{"formula": "CH3CH2CH2CH2* → CH3CH2CH2CH* + H* on Ru(10-15)", "xc": "RPBE//rev-vdW-DF2", "Ea from the adsorbed reactant [eV]": 0.52}
{"formula": "amorphous Si2N2O surface terminated with 1.7 NH2, 3.4 OH and 3.4 NH groups per nm²", "case": "reaction N-H* + SnCl4 → N-SnCl3* + HCl, in-plane cell area 1.18 nm², pressure of the gas 10 Pa", "xc": "transition-state theory on r²SCAN+rVV10", "remark": "this method missed its lab check on sticking probabilities; a higher saddle may lie on the way; an upper limit; its edge-sharing tetrahedra may be unusually reactive; one patch of a glass that a learned potential made; the slab has a lower form", "activation energy for reaction out of the adsorbed state from the Arrhenius equation at 250 °C [eV]": 0.77, "log₁₀ of the Arrhenius prefactor for the surface reaction starting from the adsorbed state, in s⁻¹, at 250 °C": 13.1, "log k (base 10, k in s⁻¹) for the surface reaction from the adsorbed state at 250 °C": 5.6, "base-10 logarithm of the reactive sticking coefficient, 250 °C": -2.0}
{"formula": "the gas-phase insertion ZrF4 + SiH2 → Zr(SiH2F)F3", "xc": "ωB97M-V//ωB97X-D3(BJ)", "remark": "this method missed its lab check on transition metals' reaction enthalpies", "reaction enthalpy ΔHr (298 K) [kJ/mol]": -106.4, "Gibbs free energy of the products relative to the reactants at 100 °C and 1 bar [kJ/mol]": -58.0, "Gibbs free energy of the products relative to the reactants at 200 °C and 1 bar [kJ/mol]": -44.1, "Gibbs free energy of the products relative to the reactants at 300 °C and 1 bar [kJ/mol]": -30.1, "Gibbs free energy of the products relative to the reactants at 400 °C and 1 bar [kJ/mol]": -16.1}
{"formula": "(0001) surface of β-Si3N4 with NH2 and NH coverages of 6.0 and 6.0 nm⁻²", "case": "B atom (in BClH2N; bonded to N and Cl, and to N of the surface) of the adsorbed product of the step N-BCl2* + NH3 → N-BCl(NH2)* + HCl (earlier: BCl3 binds at N-H and loses Cl as HCl), 0.67 nm⁻² coverage", "xc": "r²SCAN+rVV10", "remark": "the product may have lower forms", "bonded B–N distance [Å]": 1.40, "bonded B–Cl distance [Å]": 1.82, "d(B–N_surf) [Å]": 1.41, "height h above the top non-H atom of the adsorbate-free slab [Å]": 1.3}
{"formula": "C-type scandium oxide", "case": "F at an interstitial site (F_i)", "xc": "DD-RSH-CAM", "remark": "a lower state may be missing; the host's gap may be too wide; the guest may have taken a host atom's site; this method missed its lab check", "ε(+2/+3) − Ev [eV]": 1.10, "Ec − ε(+2/+3) [eV]": 6.18, "ε(+1/+2) − Ev [eV]": 1.62, "Ec − ε(+1/+2) [eV]": 5.66, "ε(−1/+1) − Ev [eV]": 2.39, "Ec − ε(−1/+1) [eV]": 4.88}
{"formula": "wurtzite GaN", "sg": "P63mc", "case": "F on N's site next to interstitial F, in its lowest form at each charge", "xc": "HSE06", "remark": "not checked against measurements", "P_min (q = +1, EF at VBM), lowest principal value of the elastic dipole tensor Pij (P > 0 for expansion) [eV]": 11.9, "intermediate principal value of the force dipole tensor (elastic dipole, positive for dilation of the crystal) in the +1 charge state, EF at the valence band top [eV]": 15.4, "P_max(q = +1, EF = E_VBM), largest eigenvalue of the elastic dipole tensor (positive = expansion) [eV]": 21.9}
{"formula": "the aqueous conversion of [Sb(C2H4NO2)(OH)2(H2O)] (roughly square pyramidal, singlet, ligand bound by 1 amine N and 1 carboxyl O) to [Sb(C2H4NO2)(OH)2] (seesaw, singlet, ligand bound by 1 amine N and 1 carboxyl O)", "case": "balanced by liquid water; ligand, in any protonation state: glycinate", "xc": "PBE0-D3(BJ)/SMD//B3LYP-D4 with no outer waters", "remark": "not checked against measurements", "ΔG° at 25 °C [kJ/mol]": -11.0}
{"formula": "a free-standing (110) film of 6 cation layers cut from tetragonal (P42/nmc) ZrO2", "case": "indexed on a 3.6 × 3.6 × 5.2 Å cell, with 1 HCl taken up on each face per 26 Å² cell", "xc": "r²SCAN on r²SCAN+rVV10 geometries", "remark": "not checked against measurements; the film left that phase as it relaxed, and what it became depends on the search; sensitive to the arrangement of H", "magnitude of the vacuum-level offset between the two faces [eV]": 0.00}
{"formula": "OH⁻-mediated Si–O bond scission in the SiO2 model cluster SiF3-OSiF3 in water", "case": "plus 3 explicit H2O, etchant conc. 1 M, proceeding associatively", "xc": "ωB97M-V/SMD//B3LYP-D4", "remark": "this method missed its lab check", "electronic energy of the reactant complex relative to the isolated reactants [kJ/mol]": -12.3, "electronic energy of the intermediate adduct with respect to the isolated reactants [kJ/mol]": -182.6, "electronic energy ΔE of the second TS (rupture of the Si–O bond) measured from the separated reactants [kJ/mol]": -131.9, "electronic energy of the product complex relative to the isolated reactants [kJ/mol]": -176.1}
{"formula": "wurtzite Al0.83Sc0.17N containing 4.17 at.% yttrium relative to total cations", "case": "fully relaxed, single Al38Sc8Y2N48 SQS", "xc": "HSE06", "remark": "not checked against measurements", "cell length a [Å]": 3.210, "lattice parameter c [Å]": 5.028}
{"formula": "the gas-phase ion-pair formation e⁻ + Pt(PMe3) → Pt⁻ + PMe3⁺ + e⁻", "xc": "ωB97M-V//ωB97X-D3(BJ)", "remark": "not checked against measurements; includes a large, rough spin-orbit shift", "thermochemical reaction threshold ΔE(0 K) [eV]": 8.93}
{"formula": "CF3CF2CF2CF2CF2⁺ + F + 2e⁻ channel in electron ionization of gaseous C5F12", "case": "parent molecule: perfluoropentane", "xc": "PBE0-D3(BJ)//ωB97X-D3(BJ)", "thermochemical reaction threshold ΔE(0 K) [eV]": 14.00}